We ran r²SCAN+rVV10 on the etch step *NH + HI(g) → I (on 1 Ga) + *NH-H (HI splitting its H-I bond) on GaN(10-10) with all outermost Ga and N atoms singly capped by F and H respectively (0.99 nm² cell) (remark: charges from the smooth valence density) and found that its Bader charge of the reacting Ga atom at the transition state is 1.72 e, its Bader charge of the reacting N atom at the transition state is -1.54 e, its Bader charge of the reacting I atom at the transition state is -0.36 e and its Bader charge of the reacting H atom at the transition state is 0.33 e.